Calculated properties

With r2SCAN-D4//ωB97X-D3(BJ), we obtain for the gas-phase dissociative ionization e⁻ + ZnMe(OSiH3) → Zn(OSiH3) + CH3⁺ + 2 e⁻ (remark: not checked against measurements) a 0 K thermochemical limit for the reaction of 13.24 eV.